According to hybrid DFT (HSE06), a La substitutional on Ba in Ba2Pd3Ga4Sn (space group C222) (1 in every 6 substituted) (remark: doubtful: it includes the strain energy of another functional's geometry) has a substitution energy of -0.88 eV.
According to DFT-PBEsol, S substituting for Te (next to 6 Sn) in PbSnSeTe (space group R-3m) (1 in 8) has a substitution energy of -0.14 eV.
According to DFT-PBEsol, a S substitutional on C in Sc3CP (space group Cmcm) (1 in every 6 substituted) has a substitution energy of -2.67 eV.
At the N12 level, a Se substitutional on Te (site 2 of 2) in PdTe2 (space group Pnma) (1 in every 16 substituted) (remark: doubtful: it includes the strain energy of another functional's geometry) shows a substitution energy of 0.25 eV.
At the r²SCAN+D3(BJ) level, Zn substituting for Ga (site 2 of 4) in Ga4Al4TeSe7 (space group P3m1) (1 in 16) shows a substitution energy of 0.91 eV.
At the DFT-PBEsol level, a H substitutional on O (6-fold site) in BaNb4O6 (space group P4/mmm) (1 in every 24 substituted) shows a substitution energy of 4.06 eV.
According to LAK, a Pb substitutional on In in Ag4InBi (space group F-43m) (1 in every 4 substituted) (remark: doubtful: it includes the strain energy of another functional's geometry) has a substitution energy of -0.10 eV.
At the DFT (r2SCAN) level, an In substitutional on Sn (site 1 of 2) in Pd12AgSn3 (space group P4/mmm) (1 in every 6 substituted) shows a substitution energy of 0.04 eV.
At the WC level, a Pb substitutional on Na in RbNaS (space group P4/nmm) (1 in every 8 substituted) (remark: doubtful: it includes the strain energy of another functional's geometry) shows a substitution energy of 2.86 eV.
At the hybrid DFT (HSE06) level, a Cd substitutional on Cu in TiNiCuZn (space group F-43m) (1 in every 8 substituted) shows a substitution energy of 0.84 eV.
At the r²SCAN+D3(BJ)-ATM level, a Nb substitutional on Sc in SrScPt2In (space group I-4m2) (1 in every 5 substituted) shows a substitution energy of 1.88 eV.
At the r²SCAN+rVV10+SOC level, a W substitutional on Sc in Mg6LaSc (space group P4/mmm) (1 in every 4 substituted) (remark: doubtful: it includes the strain energy of another functional's geometry) shows a substitution energy of 3.53 eV.
At the r²SCAN+SOC level, a Ge substitutional on Al (site 1 of 3) in WAl5 (space group P6322) (1 in every 40 substituted) shows a substitution energy of 1.06 eV.
According to DFT-PBEsol, a Ga substitutional on Pb (site 1 of 3) in Pb3CdSn2Se6 (space group P1) (1 in every 6 substituted) has a substitution energy of 0.67 eV.
At the r²SCAN+rVV10 level, an As substitutional on Te (site 2 of 2) in WMoSe2Te2 (space group P-3m1) (1 in every 16 substituted) shows a substitution energy of 0.66 eV.
At the DFT (r2SCAN) level, a Ru substitutional on Ir in IrAl6Si2 (space group P31m) (1 in every 6 substituted) shows a substitution energy of 0.80 eV.
At the MACE-MPA-0 (machine-learned potential) level, a Mn substitutional on Ti (site 2 of 3) in Ti4Pt3 (space group R-3) (1 in every 16 substituted) shows a substitution energy of 0.29 eV.
According to PET-OMat-S (machine-learned potential), a Fe substitutional on Rh in LaRhIn2 (space group Cmcm) (1 in every 8 substituted) has a substitution energy of 1.89 eV.
According to PET-OMat-S (machine-learned potential), a Zn substitutional on Au (site 2 of 2) in Ca5Au4In (space group P4/mmm) (1 in every 16 substituted) has a substitution energy of 1.11 eV.
At the PET-MAD-S 1.6 (machine-learned potential) level, a Cd substitutional on Ga in BaCaZn2Ga2 (space group P-3m1) (1 in every 8 substituted) shows a substitution energy of 0.41 eV.
At the hybrid DFT (HSE06) level, a Rh substitutional on Nb in A15 Nb3Ir (1 in every 24 substituted) (remark: doubtful: it includes the strain energy of another functional's geometry) shows a substitution energy of 0.16 eV.
According to hybrid DFT (HSE06), a P substitutional on O (site 1 of 4) in CsB2TaO6 (space group Pmn21) (1 in every 24 substituted) has a substitution energy of 6.47 eV.
At the SevenNet-l3i5 (machine-learned potential) level, a Br substitutional on Cl in Cu2Te2O5Cl2 (space group P-4) (1 in every 8 substituted) (remark: not the ground state) shows a substitution energy of 0.27 eV.
At the hybrid DFT (HSE06) level, an Ag substitutional on Hg in HgZn2S2Se (space group P3m1) (1 in every 4 substituted) (remark: doubtful: it includes the strain energy of another functional's geometry) shows a substitution energy of 1.07 eV.
At the r²SCAN+rVV10 level, a Co substitutional on Ni in VNi (space group P4/nmm) (1 in every 16 substituted) shows a substitution energy of 0.31 eV.
At the HSE06+D3(BJ) level, a Be substitutional on Te in InSiTe3 (space group P-31m) (1 in every 18 substituted) (remark: doubtful: it includes the strain energy of another functional's geometry) shows a substitution energy of 2.86 eV.
At the DFT (r2SCAN) level, a Sb substitutional on Bi in Pt5GaBi (space group P4/mmm) (1 in every 4 substituted) shows a substitution energy of -0.87 eV.
According to DFT (r2SCAN), an Os substitutional on Fe in FeAl (space group Pm-3m) (1 in every 16 substituted) (remark: doubtful: it includes the strain energy of another functional's geometry) has a substitution energy of -1.76 eV.
According to DFT-PBEsol, a Ti substitutional on Hf in CaHfCu4Al2 (space group P-6m2) (1 in every 4 substituted) has a substitution energy of 0.25 eV.
According to vdW-DF2, a Co substitutional on Mg in wolframite-type MgWO4 (space group P2/c) (1 in every 8 substituted) (remark: doubtful: it includes the strain energy of another functional's geometry) has a substitution energy of 4.72 eV.
According to vdW-DF-cx, a Cd substitutional on Sn in Ca3CoIn3Sn2 (space group P-62m) (1 in every 6 substituted) (remark: doubtful: it includes the strain energy of another functional's geometry) has a substitution energy of 0.48 eV.
According to hybrid DFT (HSE06), a W substitutional on Hf (14-fold site) in Hf4O (space group C2/c) (1 in every 24 substituted) has a substitution energy of 2.26 eV.